Simulation summary

* HfTa3Si2 (Fmm2), neutral Hf vacancy defect (Vac_Hf), 36-atom cell, from the pure elements: r2SCAN+SOC (remark: doubtful: it includes the strain energy of another functional's geometry) defect formation energy 3.69 eV
* In2GaP3 (P21), neutral P vacancy defect (Vac_P) (next to 1 Ga and 3 In), 24-atom cell, from the pure elements: PBEsol+D3(BJ) (remark: doubtful: it includes the strain energy of another functional's geometry) defect formation energy 2.65 eV
* WMo2Se3Te3, neutral Te-on-Se antisite defect (Te_Se) (next to 3 Mo) in a sheet, 27-atom cell, from the pure elements: r2SCAN+rVV10 (remark: doubtful: it includes the strain energy of another functional's geometry) defect formation energy 0.72 eV
* InAlPSb (P3m1), neutral In vacancy defect (Vac_In), 36-atom cell, from the pure elements: r2SCAN defect formation energy 1.02 eV
* In3Al5PAs7 (Pm), neutral As vacancy (site 2 of 7), 32-atom cell, from the pure elements: LDA (remark: doubtful: it includes the strain energy of another functional's geometry) defect formation energy 3.35 eV
* LaIrZn11 (P-1), neutral interstitial O atom (O_i), 26-atom cell, from the pure elements: HSE06 (remark: doubtful: it includes the strain energy of another functional's geometry) defect formation energy -2.06 eV
* La2Ni3IrGe4 (P4mm), neutral Ir-on-Ni antisite defect (Ir_Ni) (5-fold site), 30-atom cell, from the pure elements: PBEsol defect formation energy -0.05 eV
* AgAu2InSb2 (P-4m2), neutral Sb vacancy defect (Vac_Sb) (site 2 of 2), 24-atom cell, from the pure elements: SevenNet-l3i5 (machine-learned potential) defect formation energy 0.68 eV
* SnGeSeTe (Pm), neutral Ge vacancy defect (Vac_Ge), 32-atom cell, from the pure elements: MACE-MPA-0 (machine-learned potential) defect formation energy 0.15 eV
* SrAuAs (P-6m2), neutral As interstitial (As_i), 36-atom cell, from the pure elements: SOGGA (remark: doubtful: it includes the strain energy of another functional's geometry) defect formation energy 1.26 eV
* Cd4Se3Te (Pm), neutral Se vacancy defect (Vac_Se) (site 3 of 3), 32-atom cell, from the pure elements: r2SCAN+D3(BJ) defect formation energy 3.08 eV
* Cu3ZnAl2 (Imma), neutral Al-on-Zn antisite defect (Al_Zn), 24-atom cell, from the pure elements: SOGGA (remark: doubtful: it includes the strain energy of another functional's geometry) defect formation energy 0.08 eV